crystal & symmetry & functional & r2SCAN Sommerfeld coefficient [mJ/(mol K²)] \\
\hline
Zr$_{3}$HfMgY$_{2}$Li$_{2}$N$_{8}$ & P3m1 & r²SCAN with the coupling to phonons & 6.31 \\
V$_{4}$SiC$_{2}$ & Cmcm & r²SCAN with the coupling to phonons & 12.07 \\